Calculated properties

Within DFT-HSE06, Pd on Ga's site in beta-Ga2O3 (C2/m) (on the Ga site with 6 O neighbours at a mean 2.00 Å, net spin 0 μB at charge +1 and 1 μB at charge 0) (remark: the host also self-traps holes; such energies were too low in their lab check) is found to have a vertical transition energy for radiative hole capture, initial charge state 0 of 1.20 eV and a Franck-Condon photoionization energy for hole release from charge +1 of 3.66 eV.
N$_{2}$ adsorbed on the ZrAl$_{3}$(110) surface, D0₂₃ structure, Al-terminated was studied in r²SCAN+rVV10//rev-vdW-DF2 (remark: the same calculation in rev-vdW-DF2 missed its lab check), where its energy of adsorption (negative = exothermic) equals -0.64 eV and its energy of formation from NH$_{3}$(g) and H$_{2}$(g) equals 1.35 eV.
Within HSE06 ΔSCF on r²SCAN geometries, an O atom (of a hydroxyl; neighbours Zn at 2.00 Å (which has 4 O), In at 2.26 Å (5 O), In at 2.34 Å (6 O); H at 0.980 Å; 0.98 Å from the defect) at interstitial H (charge -1; as a hydroxyl; nearest metals In at 2.4 Å, Zn at 2.4 Å, In at 2.5 Å, Ga at 2.6 Å and In at 3.1 Å) in amorphous InGaZnO_x (In/Ga/Zn molar ratio 3/2/1) (remark: a learned potential made the glass; metals trap two of the electrons, and in HSE06 such forms are almost never as stable as charge +1; without the cell's charged background, about 0.2 eV higher per unit of positive charge) is found to have an oxygen 1s core-level binding energy minus its mean value in the film without defects of 1.12 eV.
NO adsorbed on Mo(110) precovered with 1.7 PhEt per nm² (1.75 nm² cell, PhEt: ethylbenzene) was studied in rev-vdW-DF2 (remark: this method missed its lab check on clean surfaces; the search may have missed a lower arrangement of the layer), where its energy of adsorption (negative = exothermic) equals -3.93 eV.